formula & functional & remark & result \\
\hline
amorphous Ge18S58Se24 & r2SCAN with HSE06's shift & a learned potential made the glass; this method failed a lab check: Tauc gap, between like materials & theoretical Tauc gap 2.01 eV \\
glassy lanthanum silicon oxynitride (La$_{0.5}$Si$_{0.5}$O$_{0.768}$N$_{0.654}$) & r2SCAN with HSE06's shift & a learned potential made the glass & theoretical Tauc gap 3.93 eV; refractive index at 633 nm 2.085 \\
amorphous Ta80La20 oxide & r2SCAN with HSE06's shift & a learned potential made the glass & theoretical Tauc gap 4.80 eV; refractive index at 633 nm 2.093 \\
glassy hafnium tellurium oxide (Te/(Hf+Te) = 0.12) & r2SCAN with HSE06's shift & a learned potential made the glass & theoretical Tauc gap 4.47 eV; refractive index at 633 nm 2.080 \\
glassy Ta$_{0.57}$Si$_{0.34}$Nb$_{0.09}$O$_{x}$ & r2SCAN with HSE06's shift & a learned potential made the glass & theoretical Tauc gap 4.66 eV; refractive index at 633 nm 1.941 \\
glassy S$_{0.56}$Te$_{0.23}$Ge$_{0.14}$As$_{0.07}$ & r2SCAN with HSE06's shift & a learned potential made the glass; this method failed a lab check: Tauc gap, between like materials & theoretical Tauc gap 1.34 eV \\
glassy arsenic-selenium (30 at.% As and 70 at.% Se) & r2SCAN with HSE06's shift & a learned potential made the glass; this method failed a lab check: Tauc gap, between like materials & theoretical Tauc gap 1.50 eV \\
glassy Te$_{0.72}$Ga$_{0.15}$Si$_{0.13}$ & r2SCAN with HSE06's shift & a learned potential made the glass; this method failed a lab check: Tauc gap, between like materials & theoretical Tauc gap 0.856 eV \\
amorphous Si72Ca28 oxide & r2SCAN with HSE06's shift & a learned potential made the glass & theoretical Tauc gap 6.67 eV; refractive index at 633 nm 1.569 \\
amorphous La93Al7 oxide & r2SCAN with HSE06's shift & a learned potential made the glass & theoretical Tauc gap 4.96 eV; refractive index at 633 nm 2.055 \\
glassy hafnium aluminum silicon oxynitride (Hf$_{0.47}$Al$_{0.43}$Si$_{0.1}$O$_{0.714}$N$_{0.714}$) & r2SCAN with HSE06's shift & a learned potential made the glass & theoretical Tauc gap 3.56 eV; refractive index at 633 nm 2.182 \\
glassy silicon zirconium oxide (Zr/(Si+Zr) = 0.09) & r2SCAN with HSE06's shift & a learned potential made the glass & theoretical Tauc gap 6.05 eV; refractive index at 633 nm 1.514 \\
amorphous Al64Zr29Si7 oxynitride with 28% N & r2SCAN with HSE06's shift & a learned potential made the glass & theoretical Tauc gap 3.89 eV; refractive index at 633 nm 2.004 \\
amorphous Ta40Nb30Ti23Si7 oxide & r2SCAN with HSE06's shift & a learned potential made the glass & theoretical Tauc gap 4.18 eV; refractive index at 633 nm 2.173 \\
glassy Ta$_{0.71}$Bi$_{0.29}$O$_{x}$ & r2SCAN with HSE06's shift & a learned potential made the glass & theoretical Tauc gap 4.15 eV; refractive index at 633 nm 2.229 \\
glassy HfSiO$_{x}$ (Hf:Si = 51:49) & r2SCAN with HSE06's shift & a learned potential made the glass & theoretical Tauc gap 5.97 eV; refractive index at 633 nm 1.768 \\